First-principles data

At the rev-vdW-DF2 level, Al₄TiC₄ (#164) shows a near-Fermi-level density of states (DOS, window half-width ≈ 0.4 eV) of 0.145 states/eV per atom.
At the DFT (PBE) level, a sheet of GeS (-1.5% biaxial strain in its plane) shows a lowest zone-center optical phonon frequency (negative if imaginary) of 83.19 cm-1.
According to DFT (PBE), TiSi₂O₆ (#21) (on the lattice of SnSi2O6) has a calculated smallest valence-to-conduction band gap at the same k-point of 4.115 eV.
At the PBEsol+D3(BJ) level, MgCd2Te3 (Imm2) shows an average electron effective mass of 0.10 m₀.
At the MACE-MPA-0 (machine-learned potential) level, ordered Mg₀.₅Cd₀.₅SnO₂ (#6) shows a ΔH_f of -1.58 eV atom⁻¹.
At the DFT-LDA level, PbSi₃C₂Ge₂ (#156) shows a near-Fermi-level density of states (DOS, window half-width ≈ 0.2 eV) of 0.189 states/eV per atom.
According to DFT (PBE), ordered Mg₀.₅Zn₀.₅O (#166) (-0.8% biaxial strain in the (0001) plane) has an a of 3.017 angstrom, a c-axis lattice parameter of 14.88 angstrom, a density of 5.167 g/cm³, an average nearest-neighbor distance ⟨d_NN⟩ of 2.126 angstrom, a d_min(O–first shell) of 2.113 angstrom and a first-shell O bond distance (max.) of 2.164 angstrom.
At the DFT (PBEsol) level, FeRu (#221) (+2% biaxial strain in the (001) plane) shows an average volume per atom of 12.5 A^3/atom.